Simulation summary

compound & space group & theory & volume per atom [Å³ per atom] \\
\hline
orthorhombic Li$_2$Mg & Cmcm, No. 63 & DFT-PBE & 20.5 \\